monoclinic Ta₂MoGe₂Si₄ (C2) by r²SCAN => shortest distance between two atoms 2.527 Å
tetragonal Ag₃Cu₇ (P4mm) by r²SCAN => lattice constant a 2.760 Å, lattice constant c 17.37 Å, density 9.647 g/cm³, mean distance to the nearest neighbour 2.570 Å, shortest distance between two atoms 2.471 Å